| compound | space group | system | theory | result |
|---|---|---|---|---|
| Ba$_{2}$NbWO$_{6}$ | Fm$\bar{3}$m | (110)-oriented surface, terminated by a half-occupied layer of O, with Ba$_{2}$NbWO$_{2}$ beneath, from the bulk band edges | HSE06 | E$_{vac}$ − E$_{CBM}$ 3.4 eV |
| orthorhombic SrPbO$_{3}$ | - | (100)-oriented surface, terminated by 2 O, with SrO beneath | r2SCAN | displacement of surface oxygen atoms away from the middle of the slab -0.24 Å |
| Al$_{2}$Te$_{5}$ | C2/m | - | r2SCAN+rVV10 | electron affinity (EA) of a single layer 3.58 eV; layer thickness d (between outermost atomic centres) 4.10 Å; bulk layer spacing d 6.81 Å; closest interlayer contact distance 4.09 Å |
| Zr5Sn3Se | P63/mcm | (0001) surface, ending in half a plane of Zr2Se over Zr3Sn3 | r2SCAN | WF 3.5 eV |